Computed values

When Sn at the Σ5 (001) twist GB in bcc Mo (one solute per 0.99 nm² of boundary area) is calculated with DFT-r2SCAN (remark: this method missed its lab check), the segregation energy from a substitutional site in bulk Mo (negative if bound) (most stable site) is -0.72 eV.
We ran RPBE on Mn impurity in the Σ7 (0001) twist GB of hcp Ru (one solute per 1.33 nm² of boundary area) (remark: only its sign in r2SCAN was checked against measurements) and found that its Rice-Wang change in the work of separation per solute atom (negative if embrittling) (solute at its most stable site on either fracture surface) is -0.15 eV.
We ran TASK on r2SCAN geometries on Si3Ge (P-4m2) with In on 4.17% of the Si sites (1.5×10²¹ cm⁻³) (ordered alloy, periodic array of neutral dopants, site beside 2 Si and 2 Ge, at the undoped r2SCAN lattice, site symmetry mm2, no spin-orbit coupling) (remark: the same calculation in HSE06 missed its lab check; another form is close in energy, and other methods may prefer it) and found that its optical effective mass (undoped host with as many holes in rigid bands) is 0.344 m_e and its unscreened plasma energy (undoped host with as many holes in rigid bands) is 2.46 eV.
When the reaction O-H* + HfCp(NMe2)3 → O-Hf(C5H5)(NMe2)2* + HNMe2 (first ligand exchange) on α-cristobalite SiO₂(101) surface with a single-silanol density of 4.9 nm⁻² (1.63 nm² surface cell) is calculated with r2SCAN+rVV10, the zero-point correction to the activation barrier (from the adsorbed state) is -0.08 eV, the zero-point correction to the transition-state energy (relative to the separated reactants) is -0.06 eV, the zero-point correction to the adsorption energy before reaction is 0.01 eV and the zero-point correction to the reaction energy (from the separated reactants to the separated products) is 0.02 eV.
We ran HISS on oxygen vacancy (V_O) in amorphous indium gallium zinc oxide with In:Ga:Zn = 3:1:2 (simulation cell of 168 atoms, sample ID 5, Fermi level at the conduction band bottom, energies vs. ½O₂) (remark: a learned potential made the glass; not checked against measurements) and found that its formation energy at the most stable site (charge +2) is 2.85 eV and its formation energy at the most stable site (charge 0) is 2.86 eV.
We ran RPBE + transition-state theory with r2SCAN vibrations on Hf on Si's site paired with one Si vacancy in HfSi2 in Cmcm (remark: the same calculation in r2SCAN missed its lab check on diffusion in compounds) and found that its log10 of the defect's own diffusion coefficient in cm²/s at 300 °C (along c) is -11.5.
When HNMe2 adsorbed on amorphous Al2O3 with 7.2 F per nm² (molecular adsorption, coverage 0.90 nm⁻²) is calculated with HSE06-D3//r2SCAN+rVV10 (remark: not checked against measurements; one small patch, and a learned potential made the glass; the surface is metastable, as it has a lower form), the adsorption energy (negative if bound) is -2.03 eV.
When a van der Waals stack of 5 MoS₂ sheets in the order AbA, CaC, AcA, CbC, BcB (bottom-up stacking notation, uppercase anions) is calculated with HSE06 on r2SCAN+rVV10 geometries (remark: not checked against measurements), the conduction band minimum relative to the vacuum above (at K) is -4.270 eV, the share of the conduction band minimum on layer 1 from the bottom is 0.00 %, the share of the conduction band minimum on layer 2 from the bottom is 50 %, the share of the conduction band minimum on layer 3 from the bottom is 50 %, the share of the conduction band minimum on layer 4 from the bottom is 0.00 % and the share of the conduction band minimum on layer 5 from the bottom is 0.00 %.